compound; symmetry; system; method; remark; result
rutile GeO2; P42/mnm; Al on Ge's site, charge -1, no free-carrier scattering, 1e20 defects/cm³, averaged over directions; HSE06 (partly with r²SCAN force constants) + T-matrix and Boltzmann transport; "the same calculation in r2SCAN missed its lab check on dopants that give free carriers; the defect's scattering is probably a little low"; κ_L (300 K, defect IFC perturbation only) 50.6 W/m-K
MoCl5 on a (2×2)-O overlayer at hcp hollows on Ru(0001), θ_O = 1/4 ML; -; molecular adsorption, coverage 0.99 nm⁻²; r²SCAN+rVV10; "not checked against measurements; at best metastable, as a reacted form is lower in r2SCAN+rVV10"; adsorption energy E_ads (negative = exothermic) -4.25 eV
V_O point defect at the 180° DW on (100) in o-HfO2 (Pca2_1); -; tetragonal order retained and polar layers in registry across the DW, defect charge 0, site (0.25, 0.75, 0.25) of the nonpolar reference cell, O site coordination 3, 1 defect/51 Å² of DW, DW propagation by intra-tetrahedral O displacement; HSE06 on r²SCAN+rVV10 geometries; "not checked against measurements; the fixed cell favours places midway through a step; depends on the cell's width"; "barrier to the wall stepping through the defect in the more favorable direction 0.130 eV; E_a for the wall step through the defect, harder direction 0.135 eV; E_a for domain-wall motion past the defect (overall, easy direction) 0.435 eV; maximum cumulative energy rise as the domain wall passes the defect, harder direction 0.451 eV"
the reaction CH2CHCCH* → CH2CHCC* + H* on Si-terminated PtSi(011) (axes b < a < c); -; -; harmonic transition-state theory on optB88-vdW//rev-vdW-DF2; the same calculation in rev-vdW-DF2 missed its lab check on barriers; "log10(k_1/s⁻¹), forward step, T = 200 °C -7.1; log10(k_1/s⁻¹), forward step, T = 300 °C -3.6; log10(k_1/s⁻¹), forward step, T = 400 °C -1.1; reactive sticking coefficient at 300 °C (log10) 0.0"
HfZrO4; P-1; Fe interstitial, ordered alloy; r²SCAN with HSE06 band edges; "a lower state may be missing; less sure for a partly filled d or f shell; a charge may not be stable; the carriers may be the host's own; the host's gap may be too narrow"; "(1-/2-) thermodynamic transition level above the valence band edge 5.18 eV; (1-/2-) thermodynamic transition level below the conduction band edge 0.20 eV"
bare Mo(110) surface; -; "Mo(CO)6 adsorbed on a full inhibitor layer of pivalic acid (bound by tBuCOOH → C5H9O* + O* + ½ H2; 2.6 per nm²), less one molecule per cell,, A = 1.54 nm², P = 10 Pa"; transition-state theory on optB88-vdW//r²SCAN+rVV10; "not checked against measurements; with estimated vibrations"; log10 θ_eq of the intact molecule at 250 °C, neglecting reactions -6.3
La7Ni16; I-42m; r2SCAN structure; PBEsol; -; "specific Sharvin conductance, (001) plane 0.220 ×10¹⁵ S/m²; specific Sharvin conductance, (100) plane 0.219 ×10¹⁵ S/m²; specific Sharvin conductance, (110) plane 0.225 ×10¹⁵ S/m²; specific Sharvin conductance, (101) plane 0.228 ×10¹⁵ S/m²; specific Sharvin conductance, (111) plane 0.229 ×10¹⁵ S/m²"
gaseous MnH(CO)3⁻; -; doublet, anion of: tricarbonylhydridomanganese; ωB97M-V//ωB97X-D3(BJ); spin-contaminated; change in electronic energy from doublet to quartet 0.28 eV